{"compound": "bulk diffusion of Pt in fcc Cu", "method": "DFT (PBEsol)", "remark": "the same calculation in r2SCAN missed its lab check", "migration barrier of the pair of substitutional Pt and a vacancy on Cu sites [eV]": 1.21}